Ta4Ti2NbVB8 (C2/m, #12) was studied in DFT (PBEsol), where its mean distance from V to its 6 nearest neighbours equals 2.201 Å and its mean distance from Nb to its 6 nearest neighbours equals 2.254 Å. Within DFT (PBEsol), Hf2ZrVTiN5 (Imm2, #44) is found to have a mean distance from V to its 6 nearest neighbours of 2.157 Å.